When AsS2(21-2) surface (space group P2_1, no. 4) (terminated by S (out of AsS2) over S, a half layer of As4S6, S and As2S2 and, on the other side, terminated by 2 S over a half layer of As4S6, S, AsS (out of AsS2) and AsS) is calculated with r²SCAN+rVV10, the mean surface energy γ is 0.23 J m-2 and the mean direction-averaged surface stress (tensile positive) is 0.0 N/m.